Calculated properties

[HSE12s] (110)-oriented La5AgZn4 surface [P4/mmm], 7.9 Å thick layer (remark: doubtful: it includes the strain energy of another functional's geometry): surface energy = 0.82 J/m2
[r2SCAN+D3(BJ)-ATM] Sr5Cu2O8 [I4/mmm], Cu_i^0, 45-atom supercell: net spin moment of the cell = 1 μB, largest spin moment on one atom = 0.482 μB
[SevenNet-l3i5 (machine-learned potential)] NaBa2RuO6 [Fm-3m]: lowest optical phonon at the zone centre (negative if imaginary) = -40.70 cm⁻¹
[r2SCAN meta-GGA] MnFe5Co6 [Immm], Mn_Co^0 (next to 6 Fe and 2 Mn), 24-atom supercell: mean outward shift of the defect site's first shell of neighbours = 0.042 Å, largest shift of a host atom = 0.050 Å
[r2SCAN meta-GGA] Au5Cu4Ge [P4/mmm]: density of states within about 0.2 eV of the Fermi level = 0.291 states/eV per atom, elastic constant C11 = 142.8 GPa, elastic constant C12 = 128.5 GPa, elastic constant C13 = 141.6 GPa, elastic constant C33 = 129.8 GPa, elastic constant C44 = 22.91 GPa
[N12] Zr3SnN [Cmcm], O_N, on 1 of 6 sublattice sites: density of states within about 0.4 eV of the Fermi level = 0.519 states/eV per atom
[HSE06 hybrid DFT] NbV2Mo [P4/mmm], (110) surface, 8.7 Å film: work function = 4.63 eV
[DFT-LDA] La2YNi2B2N3 [I4/mmm], S_N (next to 1 B), on 1 of 15 sublattice sites: density of states within about 0.4 eV of the Fermi level = 0.386 states/eV per atom